DFT results

| Crystal | Symmetry | Method | Volume at 300 K with vibrations by r2SCAN+U [Å³ per atom] |
|---|---|---|---|
| Ti2VO5 | C2/c, monoclinic | r2SCAN+U, at 300 K with vibrations | 10.79 |